diamond (carbon), Feᵢ, q = -1, S = 1/2, n_def = 1 × 10²⁰ cm⁻³, no scattering by free electrons or holes by PBEsol (partly with r2SCAN force constants) + T-matrix and Boltzmann transport (remark: the same calculation in r2SCAN missed its lab check on dopants that give free carriers; leaves out scattering by the defect's spin or reorientation; rough, as its spin state depends on the k-points; sensitive to a small gap between the defect's levels) -> mean phonon-defect scattering rate τ⁻¹ at 4 THz from the force-constant perturbation VK alone 12 ns⁻¹, mean phonon-defect scattering rate τ⁻¹ at 6 THz from the force-constant perturbation VK alone 250 ns⁻¹, mean phonon-defect scattering rate τ⁻¹ at 8 THz from the force-constant perturbation VK alone 260 ns⁻¹, mean phonon-defect scattering rate τ⁻¹ at 12 THz from the force-constant perturbation VK alone 190 ns⁻¹, mean phonon-defect scattering rate τ⁻¹ at 16 THz from the force-constant perturbation VK alone 260 ns⁻¹, mean phonon-defect scattering rate τ⁻¹ at 24 THz from the force-constant perturbation VK alone 200 ns⁻¹